DFT results

Calculations on NiBaO3 in P63mc ([11-20] axis strained by +3%, remaining dimensions unchanged) with optB86b-vdW yield a calculated Eg^dir of 1.289 eV. Calculations on scheelite WCaO4 with DD-r2SCANH yield a calculated Eg^dir of 7.028 eV. Calculations on SrBaFr2F6 in Fm-3m (+1% equibiaxial strain in (111)) with HISS yield a calculated Eg^dir of 8.386 eV, an E_strained − E_unstrained of 0.688 meV/atom and a mean biaxial stress (tension positive) of 0.473 GPa. With hybrid DFT (HSE06), we obtain for stannite SnHgCu2Te4 a calculated Eg^dir of 0.369 eV.